Calculated properties

Calculations on Al4CoIr [#65] with PBEsol yield a density of states within about 0.2 eV of the Fermi level of 0.424 states/eV per atom.
Calculations on Cd2PbSnTe8Zn4 [#6] (ε_biax = +1.2% in the (010) plane) with PBE yield an energy relative to the unstrained cell of 1.253 meV/atom and a mean in-plane stress, positive in tension of 0.534 GPa.
Calculations on YSc4N5 [R-3m] (-4.5% biaxial strain in the (0001) plane) with PBEsol yield a volume of 11.0 Å³ per atom.
Calculations on GeMgO2 [#99] with rev-vdW-DF2 yield a lattice constant a of 3.774 Å, a lattice constant c of 4.363 Å, a density of 3.445 g/cm³, a mean distance to the nearest neighbour of 2.001 Å, a shortest distance from Mg to its first shell of neighbours of 1.968 Å and a longest distance from Mg to its first shell of neighbours of 1.968 Å.
Calculations on 8H-CSi [#186] (-1.5% [11-20] uniaxial strain) with Tersoff (force field) yield an energy relative to the unstrained cell of 3.290 meV/atom and a uniaxial stress, positive in tension of -6.785 GPa.
With SCAN, we obtain for Al2In4P5Sb [#6] (-4.5% [001] uniaxial strain) a mean electron effective mass of 0.16 electron masses.
With PET-OMat-S (machine-learned potential), we obtain for Sc2InN3 [P-3m1] a formation energy of -1.21 eV per atom.
With r2SCAN, we obtain for InAlO3 [P63/mmc] (+2% biaxial strain in the (0001) plane) a mean electron effective mass of 0.28 electron masses.